Crystal & Symmetry & Case & Theory & Estimated energy gap from the Eu²⁺ 5d level to the bottom of the conduction band [eV] \\
\hline
K$_{4}$NaAlS$_{4}$ & I222, no. 23 & - & r2SCAN+U, at the ground state's structure & 0.84 \\
KBF$_{4}$ & P2$_{1}$/m, no. 11 & - & r2SCAN+U, at the ground state's structure & 1.32 \\
Sr$_{3}$PO$_{4}$N & Fmm2, no. 42 & - & r2SCAN+U, at the ground state's structure & 0.79 \\
K$_{2}$SiH$_{3}$Br & R3m, no. 160 & site: K2 & r2SCAN+U ΔSCF estimate & 1.25 \\
RbMgF$_{3}$ & P6$_{3}$/mmc, no. 194 & - & r2SCAN+U, at the ground state's structure & 0.89 \\